Computed values

Calculations on substitutional Zr on the Ni site at the Σ3 (112)[1-10] symmetric tilt grain boundary of CsCl-type NiAl (one solute atom per 0.80 nm²) with RPBE (remark: not checked against measurements) yield an energy change on moving the solute from a substitutional site in bulk NiAl to the most stable segregation site of -0.85 eV.